{"compound": "LiMnFeF6", "space_group": "P321", "method": "HSE", "electronic permittivity": 2.45, "refractive index": 1.57, "birefringence": 0.011, "reflectance below the gap": 0.049, "electronic polarisability [Å³ per formula unit]": 8.05}